DFT results

With PBE+U, we obtain for copper cobalt fluoride (CuCoF$_{5}$) in No. 62 a formation enthalpy of -2.02 eV per atom. Calculations on hafnium zirconium oxide (HfZrO$_{4}$) in No. 166 with DFT (PBE) (remark: doubtful: it includes the strain energy of another functional's geometry) yield a formation enthalpy of -3.44 eV per atom. With DFT (PBEsol), we obtain for tantalum titanium nitride (TaTiN$_{2}$) in No. 174 a formation enthalpy of -1.50 eV per atom. Calculations on ZnSiAs$_{2}$ in No. 123 with vdW-DF (remark: doubtful: it relaxed to a cell whose proportions differ from the given one's by over 8%) yield a formation enthalpy of 0.49 eV per atom. Experimentally, ZnSiAs2 (I-42d) has a formation enthalpy of -92.9 kJ/mol. With SevenNet-l3i5 (machine-learned potential), we obtain for HgSn2ZnO4 in P4/nmm (remark: doubtful: it includes the strain energy of another functional's geometry) a formation enthalpy of -0.90 eV per atom. With r2SCAN+rVV10, we obtain for zinc-blende BP in F-43m a formation enthalpy of -0.50 eV per atom. When BP (F-43m) is measured, the formation enthalpy is -27.6 kcal/mol, or -0.598 eV/atom (cubic, 298 K). With DFT (PBEsol), we obtain for SiGe in No. 194 (remark: doubtful: it includes the strain energy of another functional's geometry) a formation enthalpy of 0.28 eV per atom. With DFT (r2SCAN), we obtain for Co2Ge in Pnma (remark: doubtful: it includes the strain energy of another functional's geometry) a formation enthalpy of -0.02 eV per atom. With DFT (r2SCAN), we obtain for lithium aluminum titanium oxide (LiAlTi$_{2}$O$_{6}$) in No. 25 a formation enthalpy of -2.95 eV per atom. With PBE+D2, we obtain for TlI-type AgCl (remark: doubtful: it includes the strain energy of another functional's geometry) a formation enthalpy of -0.44 eV per atom. As measured, AgCl (NaCl type, Fm-3m) has a formation enthalpy of -30.36 kcal/mol (298 K). Calculations on LiTaTeO6 in Imma with MACE-MPA-0 (machine-learned potential) yield a formation enthalpy of -2.00 eV per atom. With DFT (PBEsol), we obtain for tin tungsten oxide (SnWO$_{5}$) in No. 25 a formation enthalpy of -1.85 eV per atom. Calculations on lanthanum bismuth iron oxide (LaBiFe$_{2}$O$_{6}$) in No. 123 with DFT (PBE) (remark: doubtful: it includes the strain energy of another functional's geometry) yield a formation enthalpy of -1.63 eV per atom. Calculations on bismuth vanadium oxide (BiVO$_{4}$) in No. 115 with DFT (r2SCAN) (remark: doubtful: it includes the strain energy of another functional's geometry) yield a formation enthalpy of -1.57 eV per atom. Calculations on In3Al3N2As4 in P3m1 with MACE-MPA-0 (machine-learned potential) yield a formation enthalpy of -0.20 eV per atom. Calculations on a sheet of HfVS3Se with rev-vdW-DF2 (remark: doubtful: it includes the strain energy of another functional's geometry) yield a formation enthalpy of -1.13 eV per atom.